[GGA-PBE] molybdenum nitride (MoN) in P6_3/mmc, B_i⁰ defect, supercell size: 32 atoms: density of states within about 0.4 eV of the Fermi energy = 0.450 states/eV per atom
[GGA-PBE] Ta2TiGe2Si4 in C2, V_Si⁰ defect (next to 2 Ge, 7 Si, 2 Ta and 3 Ti), supercell size: 27 atoms: density of states within about 0.4 eV of the Fermi energy = 0.383 states/eV per atom
[GGA-PBE] tantalum molybdenum nitride (TaMoN2) in P-3m1, (10-10) face, 5.0 Å thick: electron work function = 4.63 eV
[PBE+D3(BJ)] HfZrS4 in C2/m, sheet, 1 layer: calculated energy band gap = 1.11 eV
[GGA-PBE] In2GaAlP4 in Pmm2, neutral In-on-Ga antisite, 32-atom cell: mean outward relaxation of the nearest neighbours around the defect = 0.143 Å, largest displacement of a host atom = 0.144 Å
[GGA-PBEsol] (100) NbSiAs surface in P4/nmm, 5.2 Å thick: density of states within about 0.2 eV of the Fermi energy = 0.825 states/eV per atom
[PW91] AlN, (110) film, about 11 Å thick, with B for the outermost Al: IP = 6.49 eV
[r²SCAN] SiP, neutral Si-on-P antisite (site 3 of 3) in a sheet, 36-atom cell: thickness t measured between outermost atomic centres = 4.673 Å, mean outward relaxation of the nearest neighbours around the defect = 0.060 Å, largest displacement of a host atom = 0.120 Å
[GFN1-xTB (tight binding)] HfSi7C8 in Pm, N substituting for C (site 6 of 8), 12.5% N: calculated maximum bandgap in the neighbourhood of the Fermi energy = 1.128 eV, calculated energy gap between occupied and unoccupied states = 0.000 eV
[GGA-PBEsol] tantalum tungsten silicide (TaW2Si6) in C2/m: density of states within about 0.2 eV of the Fermi energy = 0.239 states/eV per atom
[PBE+D3] 1T-SnSe2, 2D form, 3-layer-thick film: IP = 6.03 eV
[revPBE] hafnium titanium tin sulfide (Hf2TiSnS8) in P2/m, 2D form, 2-layer-thick film: IP = 6.25 eV
[rVV10] Bi3SbSeTe5 in Cm, sheet, 1 layer (remark: doubtful): reciprocal of the direction-averaged inverse hole effective mass = 0.591 mₑ
[GGA-PBE] CdHg5SeS5 in Pm: average volume per atom = 27.3 Å³/atom
[GGA-PBE] (11-20) intermetallic NiCuAl surface in P3m1, 4.0 Å thick: density of states within about 0.2 eV of the Fermi energy = 0.992 states/eV per atom
[PBE+D3(BJ)] Mo3WS6Se2 in P3m1, V_S⁰ defect (site 4 of 6), 36-site supercell, all Δμ = 0 relative to the elemental phases: defect formation enthalpy ΔHf = 3.34 eV